Simulation summary

| crystal | space group | case | method | remark | result |
|---|---|---|---|---|---|
| La2Pd6P | - | (0001)-oriented film, about 11 Å thick (on the ordered crystal's own axes), with Pt for the outermost Pd | PBEsol | - | work function 4.49 eV |
| Ba2Ag6As5 | I4/mmm | V_Ba^0 center, 26-atom cell, from the pure elements | HSE06 | doubtful: it includes the strain energy of another functional's geometry | defect formation energy 3.91 eV |
| Sc2CoGa | P4/mmm | Sc_Co^0 center, 32-atom cell, from the pure elements | HSE06 | doubtful: it includes the strain energy of another functional's geometry | defect formation energy 2.82 eV |
| ScPd7P2 | I4/mmm | V_Pd^0 center (4-fold site), 30-atom cell, from the pure elements | N12 | doubtful: it includes the strain energy of another functional's geometry | defect formation energy 1.43 eV |
| YNi2Sb2 | - | (100)-oriented film, about 9 Å thick (on the ordered crystal's own axes), with Cu for the outermost Ni | PBEsol | - | density of states within about 0.2 eV of the Fermi level 0.543 states/eV per atom |
| CoPtNiAl3 | P4/mmm | - | PBEsol | - | density of states within about 0.4 eV of the Fermi level 0.445 states/eV per atom |
| ScNi5Al4 | P4/mmm | (110) slab, 8.2 Å film | SG4 | - | density of states within about 0.2 eV of the Fermi level 0.552 states/eV per atom |
| ZrTi5C6 | P4/mmm | V_Ti^0 center (site 2 of 3), 48-atom cell | r2SCAN | - | density of states within about 0.4 eV of the Fermi level 0.193 states/eV per atom |